Calculated properties

[harmonic transition-state theory on RPBE//rev-vdW-DF2] the reaction NH* → H* + N* on Ir(211) precovered with 9.1 NH per nm², 1.09 nm² cell (remark: the barrier may be too high, as the path starts above the reactants' lowest state; the layer rearranges into a higher form than its reference, and a lower one may exist): log10(k_f/s⁻¹) at 200 °C = 1.3, log10(k_f/s⁻¹) at 300 °C = 3.5, log10(k_f/s⁻¹) at 400 °C = 5.0
[RPBE on r²SCAN geometries] MoSi₂ (moly disilicide) (I4/mmm), cobalt on the molybdenum site (remark: not checked against measurements; may not be converged with the cell's size): solution energy of Co relative to bulk Co and bulk Mo = 1.77 eV